Calculated properties

HSE06-D3(BJ)//r2SCAN+rVV10 with a ωB97M-V cluster correction run on OH-terminated SiO2(101) (α-cristobalite, single silanols, 4.9 OH nm⁻²), etch step (*O)3ZrF + HCl(g) → (*O)2ZrClF···*OH (HCl adding across the Zr-O back bond; Zr in place of the reacting Si atom), 1.63 nm² cell (remark: not checked against measurements; a lower adsorbed state, with the proton already passed, may exist) finished: E_ads of the reactant (negative if bound) = -0.49 eV
ωB97M-V//r2SCAN+rVV10 run on H/Si(001)-(2×1) with ε∥ = +1.5%, reaction Si2H6(g) + H* → SiH3* + SiH4(g) (exchange with a surface group; the molecule's Si atom gives one of its own H atoms to the leaving group, and takes the surface's) at a surface Si atom, 2.44 nm² cell (remark: not checked against measurements) finished: reactant adsorption energy (negative if bound) = -0.51 eV, ΔE_rxn from the separated reactants to the separated products = -0.33 eV, ΔE_rxn from the separated reactants to the adsorbed products, prior to desorption = -0.54 eV, ΔE_des of the gaseous product = 0.21 eV
r2SCAN+rVV10 run on hydrogen-terminated (100) surface of Si0.5Ge0.5 (2×1 reconstruction, one H per dimer atom), reaction Si-H* + WF6 → Si-WF5* + HF (ligand exchange on a hydrogen-ended surface), 1.22 nm² cell (remark: not checked against measurements; one random arrangement of the alloy) finished: reactant adsorption energy (negative if bound) = -0.35 eV, ΔE_rxn from the separated reactants to the separated products = 1.02 eV, ΔE_rxn from the separated reactants to the adsorbed products, prior to desorption = 0.80 eV, ΔE_des of the gaseous product = 0.22 eV